* Sn3MgO4 (space group Amm2), sheet, 2 layers: PBE+D3(BJ) (remark: doubtful) ionization potential (IP) 4.19 eV
* In2PSb (space group P3m1), (11-20) surface, 6.7 Å film: PBE ionization potential (IP) 5.02 eV
* (11$\bar{2}$0) ZrSiC$_2$ surface (space group R3m, No. 160), thickness t = 9.9 Å: LDA ionization potential (IP) 3.88 eV
* In3Ga2P3As2 (space group Cm), (010) surface, 6.2 Å film: PBE ionization potential (IP) 5.11 eV
* SnSSe (space group C2/m, No. 12), 2D sheet, 2-layer-thick film: PBE0@PBE ionization potential (IP) 7.05 eV
* Ga$_4$TeSe$_3$ (space group P2/m, No. 10), 2D sheet, 1-layer-thick film: PBE+rVV10L (remark: doubtful) ionization potential (IP) 5.41 eV
* GeBi2Te4 (space group R3m), sheet, 1 layer: LDA (remark: doubtful) ionization potential (IP) 5.25 eV
* (010) YPb$_2$VO$_6$ surface (space group Amm2, No. 38), thickness t = 12.4 Å: vdW-DF ionization potential (IP) 6.11 eV
* MgTe (space group P63mc), (10-10) surface, 8.0 Å film: PBE0@PBE ionization potential (IP) 6.51 eV
* (110) ScGaAl$_2$N$_4$ surface (space group P4mm, No. 99), thickness t = 6.4 Å: PBE ionization potential (IP) 4.15 eV
* (110) BaZnF$_4$ surface (space group Cmc2$_1$, No. 36), thickness t = 8.0 Å: PBE0@PBE ionization potential (IP) 8.59 eV
* Na3VO4 (space group I-42m), (100) surface, 12.5 Å film: PBEsol ionization potential (IP) 5.41 eV
* 3R-MoSSe (space group R3m, No. 160), 2D sheet, 2-layer-thick film: rVV10 (remark: doubtful) ionization potential (IP) 4.54 eV
* wurtzite InSb (space group P63mc), (10-10) surface, 4.1 Å film: PBE ionization potential (IP) 4.83 eV; vs experiment: InSb (F-43m): ionisation energy = 4.77 eV (photothreshold)
* (100) Ga$_3$P$_2$As surface (space group I$\bar{4}$m2, No. 119), thickness t = 3.9 Å: SCAN ionization potential (IP) 5.49 eV
* GaAlN2 (space group P4/mmm), (110) surface, 8.3 Å film: PBE+D3(BJ) ionization potential (IP) 4.32 eV